At the r2SCAN+U level, the Li2FeAlO4(110) surface [C222_1] shows a surface energy γ of 1.2 J/m2.
At the a hydrogen-like model (on r2SCAN's band mass) level, lanthanum on the zinc site (La_Zn) in zinc aluminate spinel [Fd-3m] (remark: a hydrogen-like estimate) shows a La donor level below the conduction band minimum (HSE06) of 0.07 eV and a HSE06 depth of the defect's deepest level from the nearer band edge of 0.07 eV.
At the r2SCAN level, the NiPt3(0001) surface [P-3m1] (slab: large) shows a ΔE_H2O* (r2SCAN) of -0.34 eV, a ΔE_NH3* (r2SCAN) of -1.09 eV and a r2SCAN adsorption energy difference (H2O minus NH3) of 0.75 eV.
According to HSE06, Be2Sn3Se3S3Cl4 [P-1] has a theoretical minimum direct band gap of 1.80 eV.
At the the study of a defect (r2SCAN, against HSE06's band edges, with one trapped carrier's self-interaction removed) level, copper on the zinc site (Cu_Zn) in ZnAlPS [Pmc2_1] shows a defect formation enthalpy at mid-gap EF under the growth conditions most favourable to the defect of 0.31 eV.
According to r2SCAN, Li2La8Si6O25 [P3] has an elastic shear modulus of 35 GPa and a Young's modulus of 91 GPa.
At the r2SCAN level, Co3Pt [P2/m] shows a formation energy from the elements of 0.0 eV/atom.
According to r2SCAN, BaCoN [Pnma] has an atomic volume of 21 Å³/atom.
According to HSE06, BeGaAlO4 [Imma] has a theoretical Eg of 6.8 eV.
According to r2SCAN, ZrGa4 [Cmmm] has a formation energy from the elements of -0.3 eV/atom.
According to HSE06, GaCrO3 [C2/m] has an atomic volume of 11 Å³/atom.
According to r2SCAN, the Ta2Ru3Hg2(001) surface [I4/mmm] has a surface energy γ of 0.4 J/m2.
At the HSE06 level, CsNd2CuSe4 [P2/m] shows an atomic volume of 30 Å³/atom.
At the r2SCAN level, KLaCuH5 [Ama2] shows an atomic volume of 14 Å³/atom.
According to r2SCAN+rVV10, KPtGaSe4 [Pnma] has a theoretical Eg of 0.8 eV.
According to r2SCAN, the Mg2CoGa2(105) surface [I4/mmm] has a surface energy γ of 0.8 J/m2.